{"formula": "In5AlN5As", "sg": "P1", "case": "Cd-for-In substitution (CdIn) (site 3 of 5), 1-in-10 replacement", "xc": "HSE06 hybrid DFT", "remark": "doubtful: it includes the strain energy of another functional's geometry", "substitution energy [eV]": 0.80}